Within LDA, the (101̄0) surface plane of hexagonal Zr₃N [P6₃22, #182] is found to have a surface energy of 2.1 J/m^2. Within r²SCAN, the (0 0 1) surface plane of orthorhombic TbLu₃Fe₄Si₈ [Pmm2, #25] is found to have a surface energy of 1.4 J/m^2. The (1 0 1̄) surface plane of monoclinic ordered Cs₀.₅Rb₀.₅ScO₂ [Pc, #7] was studied in r2SCAN+rVV10, where its surface energy equals 0.9 J/m^2. When Sn (I41/amd) is measured, the mean surface energy is 0.673 J/m² (at melting point, in vacuum, zero creep). Within r2SCAN+rVV10, the (110) surface of α-Sn [Fd-3m] is found to have a surface energy of 0.8 J/m^2. Within r²SCAN, the (1 0 1) surface plane of tetragonal Mn₈Co₁₃Sb₈ [I4̄m2, #119] is found to have a surface energy of 1.6 J/m^2. The (01-15) surface of CrRhO3 [R-3] was studied in r2SCAN+U, where its surface energy equals 1.9 J/m^2. The (301) surface of LiPt5Cu3 [Pmmm] was studied in r²SCAN, where its surface energy equals 1.5 J/m^2. The (0 1 0) surface plane of orthorhombic CaTiN₂ [Pmc2₁, #26] was studied in GGA-PBEsol, where its surface energy equals 0.9 J/m^2. Within r²SCAN, the (3 1 1) surface plane of cubic Li₇AsO₂ [Fd3̄m, #227] (remark: perhaps lowered by a distortion) is found to have a surface energy of 0.4 J/m^2. Within r²SCAN, the (1 1 1) surface plane of tetragonal ZrInAl₂ [I4/mmm, #139] is found to have a surface energy of 1.3 J/m^2. The (101̄4) surface plane of rhombohedral Ca₂AgO₂Cl [R3̄m, #166] was studied in r²SCAN, where its surface energy equals 0.7 J/m^2. Within GGA-PBEsol, the (001) surface of LaRuOsSi2 [I-4m2] is found to have a surface energy of 1.5 J/m^2. The (1 1 2) surface plane of tetragonal SrCa₂AlO₄F [I4/mcm, #140] was studied in r²SCAN, where its surface energy equals 1.3 J/m^2. Within r²SCAN, the (101̄6) surface plane of hexagonal Mg₂RhTe₃ [P6₃/mmc, #194] is found to have a surface energy of 0.4 J/m^2. Within r2SCAN+rVV10, the (1 1 1) surface plane of orthorhombic BaCu₂Te₂ [Pnma, #62] is found to have a surface energy of 0.6 J/m^2. The (1 1 3) surface plane of tetragonal AgGaSe₂ [P4̄m2, #115] was studied in r2SCAN+rVV10, where its surface energy equals 0.5 J/m^2.